Calculated properties

Q: What does PBEsol+SOC give for FeRh2Ge in I4/mmm?
A: The DOS within ~0.2 eV of EF is 0.804 states/eV per atom, the largest atomic spin magnetic moment is 2.953 μB and the maximum absolute m_orb over all atomic sites is 0.082 μB.

Task: estimate the PBEsol result for a (100)-oriented film of SrAu₄ZnIn (approximately 7 Å thick, with Ag on the outermost Au sites).
Answer: DOS within ~0.2 eV of EF 0.354 states/eV per atom

Q: What does WC give for Cr2FeAl in F-43m (remark: doubtful)?
A: The DOS within ~0.2 eV of EF is 0.723 states/eV per atom, the average Fermi velocity is 2.098 10⁵ m/s, the spin polarisation near the Fermi level is -86.95 % and the largest atomic spin magnetic moment is 1.261 μB.

Q: What does HSE06 give for the (110) Ca₅Ag₄Zn surface in P4/mmm (7.8 Å thick film) (remark: doubtful)?
A: The DOS within ~0.2 eV of EF is 0.620 states/eV per atom.

Q: What does LDA give for Mg₆RhBi₂ in P6̄2m (remark: doubtful)?
A: The DOS within ~0.2 eV of EF is 0.306 states/eV per atom.

Q: What does LDA give for a (110)-oriented film of RhZn (approximately 10 Å thick, with Ag on the outermost Rh sites)?
A: The DOS within ~0.2 eV of EF is 0.422 states/eV per atom.

Task: estimate the r2SCAN-L result for the (010) Au₃O₄ surface in P2₁/c (13.6 Å thick film).
Answer: DOS within ~0.2 eV of EF 0.616 states/eV per atom

Q: What does r2SCAN+SOC give for the (110) surface of NbW2Mo4 in I4mm (11.1 Å film) (remark: doubtful)?
A: The DOS within ~0.2 eV of EF is 0.663 states/eV per atom.

Q: What does PBEsol give for the (112̄0) Y₃Sb₂S surface in P3̄m1 (12.5 Å thick film)?
A: The DOS within ~0.2 eV of EF is 0.344 states/eV per atom.

Task: estimate the PBEsol result for a (311)-oriented film of platinum dialuminide (approximately 7 Å thick, with Ni on the outermost Al sites).
Answer: DOS within ~0.2 eV of EF 0.441 states/eV per atom

Task: estimate the r²SCAN result for CaRhSb₂ in P4/nmm (remark: doubtful).
Answer: DOS within ~0.2 eV of EF 0.686 states/eV per atom

Q: What does SCAN+rVV10 give for the (101̄0) Ti₃Co₂Cu₃ surface in P6̄2m (16.8 Å thick film)?
A: The DOS within ~0.2 eV of EF is 0.694 states/eV per atom.

Task: estimate the HSE06 result for a (010)-oriented film of TaWMo₂ (approximately 9 Å thick, indexed in the unit cell of the ordered structure).
Answer: DOS within ~0.2 eV of EF 0.564 states/eV per atom

Q: What does vdW-DF-cx give for a (001)-oriented film of SrPd₅Bi₂ (approximately 12 Å thick, indexed in the unit cell of the ordered structure)?
A: The DOS within ~0.2 eV of EF is 0.662 states/eV per atom.

Q: What does LDA give for the (111) Sc₂Ni₆B surface in Fm3̄m (8.6 Å thick film)?
A: The DOS within ~0.2 eV of EF is 0.377 states/eV per atom.

Task: estimate the TM result for the (010) surface of Pd4Te in Fdd2 (6.6 Å film).
Answer: DOS within ~0.2 eV of EF 0.765 states/eV per atom

Q: What does SCAN+rVV10 give for the (110) TiMoSn surface in I4/mmm (6.7 Å thick film)?
A: The DOS within ~0.2 eV of EF is 1.008 states/eV per atom.

Q: What does r²SCAN give for the (110) surface of Ta2Ru in P4/mmm (9.0 Å film)?
A: The DOS within ~0.2 eV of EF is 0.879 states/eV per atom.

Q: What does PBEsol give for the (001) surface of CrB-type YSi in Cmcm (17.1 Å film)?
A: The DOS within ~0.2 eV of EF is 0.595 states/eV per atom.

Task: estimate the LDA result for yttrium nickel borocarbide in I4/mmm.
Answer: DOS within ~0.2 eV of EF 0.494 states/eV per atom

Q: What does HSE06 give for the (11-20) surface of InBi in P-6m2 (15.4 Å film)?
A: The DOS within ~0.2 eV of EF is 0.378 states/eV per atom.

Task: estimate the N12 result for Ti₄AlSiC₂ in P6̄m2.
Answer: DOS within ~0.2 eV of EF 0.407 states/eV per atom

Task: estimate the PBEsol result for the (110) SrHfPd₂ surface in P4/mmm (9.6 Å thick film).
Answer: DOS within ~0.2 eV of EF 0.693 states/eV per atom

Q: What does HSEsol give for the (110) Zr₄NbPd₃ surface in P4/mmm (12.0 Å thick film)?
A: The DOS within ~0.2 eV of EF is 0.872 states/eV per atom.